DFT results

According to HSE06 on r2SCAN geometries, an O atom (bonded to 1 In, 1 Ga and 1 Zn; to 2 In, 1 Ga and 1 Zn without the defect; 2.91 Å from the defect) at an O vacancy holding two H (charge 0; as two H on metals; the missing O was bonded to 1 In, 1 Ga and 1 Zn; nearest metals Zn at 2.1 Å, In at 2.1 Å, Zn at 2.7 Å, Ga at 3.0 Å and Ga at 3.1 Å) in melt-quenched amorphous InGaZnO4 (quench rate 3 K/ps) (remark: such values missed their lab check; a learned potential made the glass) has a ¹⁷O NMR quadrupolar coupling parameter C_Q of 5.77 MHz.